{"compound": "Cu2ScLaO4", "space_group": "P-3m1", "method": "PBEsol", "remark": "without LO-TO splitting", "highest-frequency Γ mode without LO–TO splitting [1/cm]": 718}
{"compound": "B1 InSe", "method": "LDA", "remark": "doubtful", "energy per atom referenced to the R3m structure [meV atom⁻¹]": 33.70}
{"compound": "ZnAsS", "space_group": "Pmn21", "method": "PBEsol", "frequency of the lowest Γ-point optical mode (negative values denote imaginary frequencies) [1/cm]": 52.00}
{"compound": "Ti2HfS6", "space_group": "R-3", "method": "optB88-vdW", "E_form [eV per atom]": -1.71}